First-principles data

- antipolar orthorhombic Pbca ZrO2 with an aluminum cation fraction of 6.25% and a compensating oxygen-vacancy concentration of 1.56% of O sites, Zr30Al2O63 SQS supercell, one configuration, matched to the polar phase's (001) plane at -1% biaxial strain, own lowest-energy orientation: r²SCAN+rVV10 (remark: not checked against measurements) shortest pseudocubic lattice parameter 4.993 Å, intermediate pseudocubic lattice parameter 5.095 Å, largest pseudocubic lattice parameter 5.204 Å